## ScCd4 [I4/m], -3% [001] uniaxial strain, lateral dimensions fixed
DFT (PBE) results
remark: doubtful: it includes the strain energy of another functional's geometry
strain energy per atom: 27.21 meV/atom

## antimony selenide [Pnma], (100) biaxial strain, ε = +1%
PBE0@PBE results
calculated lowest direct band-gap energy E_dir: 1.901 eV
experiment: unstrained Sb2Se3 (orthorhombic, Pnma): smallest direct gap 1.17 eV (298 K)

## Cd2SeTe [R-3m]
SevenNet-0 (machine-learned potential) results
ΔHf: -0.39 eV atom⁻¹

## CoNiCu2 [R-3m]
LAK results
remark: doubtful: it includes the strain energy of another functional's geometry
ΔHf: 0.11 eV atom⁻¹

## ordered GaP0.25Sb0.75 [P-43m]
DFT (r2SCAN) results
V/N: 26.5 Å³/atom

## Cs2PbZnBr6 [P4/mmm]
DFT (PBE) results
calculated E_gap: 1.12 eV

## SnPbS2 [Pmn21]
rev-vdW-DF2 results
lattice parameter a: 4.124 Å
cell length b: 11.60 Å
cell length c: 4.272 Å
mass per unit volume: 6.341 g/cm^3
average distance from each atom to its closest neighbor: 2.695 Å
experiment: SnPbS2 (teallite, Pnma): density 6.48 g/cm³ (from X-ray cell)

## SiO2 [Pnma]
DFT (PBE) results
remark: doubtful: it includes the strain energy of another functional's geometry
ΔHf: -2.52 eV atom⁻¹
experiment: SiO2 (phase not stated): formation enthalpy -911 kJ/mol, or -3.15 eV/atom (298 K, crystalline)

## Sr2RuSnO6 [P4/mcc]
MACE-MPA-0 (machine-learned potential) results
ΔHf: -2.11 eV atom⁻¹

## ordered Al0.5Ga0.5As [P-4m2], (001) biaxial strain, ε = -0.8%
DFT (PBEsol) results
lowest zone-centre optic mode frequency (negative when imaginary): 56.96 cm⁻¹

## Sr2TiN2F2 [I4/mmm], at a pressure of 10 GPa
hybrid DFT (HSE06) results
calculated E_gap: 1.09 eV

## Cu2CdO4 [I4_1/amd]
DFT (PBEsol) results
remark: doubtful: it includes the strain energy of another functional's geometry
ΔHf: -0.60 eV atom⁻¹